Task: estimate the r²SCAN result for heavily Ge-doped GaN (P6₃mc) at a doping level of 9.2×10²⁰ cm⁻³ (2.08% of N replaced) (neutral dopants in a periodic supercell, undoped r2SCAN lattice parameters, without SOC) (remark: not checked against measurements; the valence band edge is ill-defined).
Answer: theoretical mean energy of the minority-spin Ge p level in the gap (above the valence band edge) 0.97 eV, theoretical bottom of the minority-spin Ge p level in the gap (above the valence band edge) 0.75 eV, theoretical top of the minority-spin Ge p level in the gap (above the valence band edge) 1.13 eV, filling of the minority-spin Ge p level in the gap 67 % and share on Ge of the minority-spin Ge p level in the gap 29 %